{"compound": "hydroxylated monoclinic HfO2(-111), with 2.3 terminal OH and 2.3 bridging OH per nm²", "system": "reaction O-H* + HfCl4 → O-HfCl3* + HCl at a full inhibitor layer of (dimethylamino)trimethylsilane (bound by SiMe3(NMe2) + H* → SiC3H9* + C2H7N; 3.1 per nm²), less one molecule per cell,, 1.31 nm² cell, gas at 10 Pa", "method": "transition-state theory on HSE06-D3(BJ)//r2SCAN+rVV10", "remark": "not checked against measurements; from a constrained structure, not a true saddle; the reference layer relaxed to a lower form; with estimated vibrations", "log10 of the site-normalized net reaction rate in s⁻¹ at 150 °C, with competing channels neglected": -3.6, "log10 of the site-normalized net reaction rate in s⁻¹ at 250 °C, with competing channels neglected": -0.3, "log10 of the site-normalized net reaction rate in s⁻¹ at 350 °C, with competing channels neglected": 1.9}